DFT results

1. BaCaTiSe$_4$ in P4/nbm, no. 125: DFT-PBEsol formation energy per atom -1.53 eV atom⁻¹
2. HfWSe$_4$ in C2/m, no. 12: r2SCAN+rVV10 lowest ω$_{opt}$(Γ) (< 0 if imaginary) 68.01 cm^-1
3. YLuAl2O6 in R-3: DFT (r2SCAN) lowest ω$_{opt}$(Γ) (< 0 if imaginary) 106.3 cm^-1, average high-frequency dielectric constant 3.337, directionally averaged long-wavelength refractive index 1.827, birefringence (n$_e$ − n$_o$) 0.003
4. WRhCu$_2$ in P4/mmm, no. 123: DFT-PBEsol K$_0$ 236 GPa
5. YGaH$_6$ in R$\bar{3}$m, no. 166: rVV10 lowest ω$_{opt}$(Γ) (< 0 if imaginary) -473.4 cm^-1
6. BaMgBiBr in R$\bar{3}$m, no. 166: hybrid DFT (HSE06) volume 36.4 Å³ per atom
7. Nb$_2$W$_3$Mo$_4$ in P$\bar{3}$m1, no. 164: DFT-PBEsol (remark: without LO-TO splitting) top zone-centre optical mode 254 cm^-1
8. TaNi6Sn in P4/mmm, on the lattice of TaPt6Sn: MACE-MPA-0 (machine-learned potential) lowest ω$_{opt}$(Γ) (< 0 if imaginary) -81.57 cm^-1
9. Ca2Au3Si in R-3m: hybrid DFT (HSE06) K$_0$ 83 GPa
10. CaZn$_4$O$_5$ in C2/m, no. 12: MACE-MPA-0 (machine-learned potential) shear modulus (VRH average) 54.39 GPa, isotropic Young's modulus in the Voigt–Reuss–Hill (VRH) scheme 144.8 GPa, ν (Hill average) 0.331, longitudinal acoustic velocity (polycrystalline average) 6.103 km s⁻¹, polycrystalline transverse sound velocity 3.069 km s⁻¹, Debye temperature from elastic constants 461.1 K
11. ZrRh2Au in P4/mmm, on the lattice of ZrRh2Cu: DFT-PBEsol (remark: without LO-TO splitting) top zone-centre optical mode 245 cm^-1
12. ordered Cd$_{0.5}$Hg$_{0.5}$S in Pmc2$_1$, no. 26: DFT (r2SCAN) (remark: doubtful) static dielectric constant 13.9